DFT results

Within r2SCAN+rVV10, monoclinic Cs2Au2Se3 in C2/c is found to have a calculated minimum direct band gap of 1.60 eV and a calculated SOC-corrected band gap of 1.57 eV.